Computed values

With r2SCAN, we obtain for trigonal AcPaNi2Si2 in P-3m1 a reflectance (450 nm) of 43 %, a reflectance (550 nm) of 51 %, a reflectance (633 nm) of 54 % and a reflectance (650 nm) of 55 %.